Within PBEsol, Ba3Sn5 [Cmcm] is found to have a density ρ of 6.22 g/cc, a decomposition energy (negative if stable) of -23 meV/atom and a density of states at the Fermi energy of 0.51 per eV per atom.
Within r2SCAN, Mo2BeB [Amm2] is found to have a density ρ of 8.13 g/cc, a decomposition energy (negative if stable) of -32 meV/atom, a cohesive energy (E_coh) of 5.74 eV atom⁻¹ and a density of states at the Fermi energy of 0.42 per eV per atom.
Y2Ti3O9 [Pnma] was studied in r2SCAN, where its density ρ equals 4.72 g/cc, its decomposition energy (negative if stable) equals 44 meV/atom and its cohesive energy (E_coh) equals 6.96 eV atom⁻¹.
Within optB88-vdW, Bi2MnTe4 [R-3m] is found to have a density ρ of 7.22 g/cc and a decomposition energy (negative if stable) of 40 meV/atom.
Within r2SCAN, bcc chromium is found to have a density ρ of 6.65 g/cc, a decomposition energy (negative if stable) of 0 meV/atom, a cohesive energy (E_coh) of 3.49 eV atom⁻¹ and a density of states at the Fermi energy of 0.10 per eV per atom. Experimentally, Cr (Im-3m) has a density of 7200 kg/m³, or 7.2 g/cm³ (at STP) and a cohesive energy of 4.1196 eV per atom (heat of sublimation).
BaPd3Sn [Imma] was studied in r2SCAN, where its density ρ equals 7.94 g/cc, its decomposition energy (negative if stable) equals 35 meV/atom, its cohesive energy (E_coh) equals 4.15 eV atom⁻¹ and its density of states at the Fermi energy equals 0.43 per eV per atom.
Within r2SCAN, HfTaV4 [F-43m] is found to have a density ρ of 10.02 g/cc, a decomposition energy (negative if stable) of 48 meV/atom, a cohesive energy (E_coh) of 5.52 eV atom⁻¹ and a density of states at the Fermi energy of 1.48 per eV per atom.
Within PBE0, Zr15O29(TeO3) [P1] is found to have a density ρ of 5.87 g/cc and a decomposition energy (negative if stable) of 16 meV/atom.
PdTeSe [P3m1] was studied in r2SCAN+rVV10, where its density ρ equals 7.88 g/cc, its decomposition energy (negative if stable) equals -4 meV/atom, its cohesive energy (E_coh) equals 3.56 eV atom⁻¹ and its density of states at the Fermi energy equals 0.43 per eV per atom.
Within r2SCAN, tetragonal inverse spinel magnesium orthostannate is found to have a density ρ of 4.76 g/cc, a decomposition energy (negative if stable) of -11 meV/atom and a cohesive energy (E_coh) of 5.09 eV atom⁻¹. In the lab, Mg2SnO4 (Fd-3m) shows a density of 4.74 g/cm³.
Within r2SCAN, Ti6PdGe [Pm-3] is found to have a density ρ of 6.05 g/cc, a decomposition energy (negative if stable) of 21 meV/atom, a cohesive energy (E_coh) of 4.91 eV atom⁻¹ and a density of states at the Fermi energy of 1.07 per eV per atom.
Within r2SCAN, MgBe2As2 [P-3m1] is found to have a density ρ of 4.02 g/cc, a decomposition energy (negative if stable) of -55 meV/atom and a cohesive energy (E_coh) of 3.45 eV atom⁻¹.